First-principles data

Q: What does PBEsol give for ordered Si$_{0.5}$Ge$_{0.5}$ (space group P2$_{1}$, No. 4) (4 + 4 superlattice)?
A: The median of the energy distribution of optical transitions is 2.339 eV.

Task: estimate the HSE06 result for delafossite CuAlO2 (space group R-3m).
Answer: median of the energy distribution of optical transitions 6.993 eV